Simulation summary

DFT (LDA) gives Rb4NCl in C2/m (remark: doubtful: it relaxed to a cell whose proportions differ from the given one's by over 8%) a ΔEf of -0.45 eV atom⁻¹.
DFT-r2SCAN gives PtMoTe4 in P2/m (remark: doubtful: it includes the strain energy of another functional's geometry) a ΔEf of -0.16 eV atom⁻¹.
DFT (LDA) gives Mn2Cr2C in P4/mmm (remark: doubtful: it includes the strain energy of another functional's geometry) a ΔEf of 0.10 eV atom⁻¹.
DFT (LDA) predicts that ordered W0.75Mo0.25STe in Pm has a ΔEf of -0.44 eV atom⁻¹.